Simulation summary

GaZr4N3 (P6_3/mmc) by r2SCAN => frequency of the highest phonon mode 544 cm^-1, DOS-weighted average phonon frequency ω_av 297 cm^-1, equivalent Debye temperature for the first phonon frequency moment 570 K, largest gap in the phonon spectrum 166 cm^-1, ZPVE 55.2 meV atom⁻¹, specific heat at constant volume at 298 K 0.345 J g⁻¹ K⁻¹
inverse spinel zinc orthostannate (Imma) by r2SCAN => frequency of the highest phonon mode 667 cm^-1, highest zone-centre LO frequency 667 cm^-1, DOS-weighted average phonon frequency ω_av 337 cm^-1, equivalent Debye temperature for the first phonon frequency moment 646 K, largest gap in the phonon spectrum 0 cm^-1, ZPVE 62.6 meV atom⁻¹
Tl3VO4 (Imm2) by r2SCAN => frequency of the highest phonon mode 845 cm^-1, highest zone-centre LO frequency 845 cm^-1, DOS-weighted average phonon frequency ω_av 248 cm^-1, equivalent Debye temperature for the first phonon frequency moment 477 K, largest gap in the phonon spectrum 350 cm^-1, ZPVE 46.2 meV atom⁻¹
LaGaOS2 (Pca2_1) by r2SCAN => frequency of the highest phonon mode 522 cm^-1, highest zone-centre LO frequency 522 cm^-1, DOS-weighted average phonon frequency ω_av 233 cm^-1, equivalent Debye temperature for the first phonon frequency moment 448 K, largest gap in the phonon spectrum 23 cm^-1, ZPVE 43.4 meV atom⁻¹
tungsten(VI) oxide (WO3) (P2_12_12_1) by r2SCAN => frequency of the highest phonon mode 1072 cm^-1, DOS-weighted average phonon frequency ω_av 405 cm^-1, equivalent Debye temperature for the first phonon frequency moment 776 K, largest gap in the phonon spectrum 147 cm^-1, ZPVE 75.3 meV atom⁻¹, specific heat at constant volume at 298 K 0.312 J g⁻¹ K⁻¹ [observed: WO3 (phase not stated): Debye temperature = 380 K (1 to 55 K, calorimetric, heat capacity)]
Nd3Au3Sb4 (I-43d) by r²SCAN+rVV10 => frequency of the highest phonon mode 164 cm^-1, DOS-weighted average phonon frequency ω_av 105 cm^-1, equivalent Debye temperature for the first phonon frequency moment 201 K, largest gap in the phonon spectrum 0 cm^-1, ZPVE 19.5 meV atom⁻¹, specific heat at constant volume at 298 K 0.161 J g⁻¹ K⁻¹
Zr2Al4C5 (R-3m) by r2SCAN => frequency of the highest phonon mode 813 cm^-1, DOS-weighted average phonon frequency ω_av 434 cm^-1, equivalent Debye temperature for the first phonon frequency moment 833 K, largest gap in the phonon spectrum 17 cm^-1, ZPVE 80.7 meV atom⁻¹, specific heat at constant volume at 298 K 0.543 J g⁻¹ K⁻¹
GaSiAsS (P3m1) by r²SCAN+rVV10 => frequency of the highest phonon mode 459 cm^-1, DOS-weighted average phonon frequency ω_av 237 cm^-1, equivalent Debye temperature for the first phonon frequency moment 455 K, largest gap in the phonon spectrum 68 cm^-1, ZPVE 44.1 meV atom⁻¹, specific heat at constant volume at 298 K 0.428 J g⁻¹ K⁻¹
Nb3Sb2Te5 (I-43m) by r2SCAN => frequency of the highest phonon mode 246 cm^-1, DOS-weighted average phonon frequency ω_av 153 cm^-1, equivalent Debye temperature for the first phonon frequency moment 293 K, largest gap in the phonon spectrum 23 cm^-1, ZPVE 28.4 meV atom⁻¹, specific heat at constant volume at 298 K 0.205 J g⁻¹ K⁻¹
TiMnIrSi (F-43m) by r2SCAN => frequency of the highest phonon mode 437 cm^-1, highest zone-centre LO frequency 404 cm^-1, DOS-weighted average phonon frequency ω_av 251 cm^-1, equivalent Debye temperature for the first phonon frequency moment 482 K, largest gap in the phonon spectrum 65 cm^-1, ZPVE 46.7 meV atom⁻¹
CsCdAsO4 (P21/m) by r2SCAN => frequency of the highest phonon mode 872 cm^-1, highest zone-centre LO frequency 872 cm^-1, DOS-weighted average phonon frequency ω_av 311 cm^-1, equivalent Debye temperature for the first phonon frequency moment 596 K, largest gap in the phonon spectrum 239 cm^-1, ZPVE 57.8 meV atom⁻¹
B20 RuGe (P2_13) by r2SCAN (remark: may be too low, without LO-TO splitting) => frequency of the highest phonon mode 314 cm^-1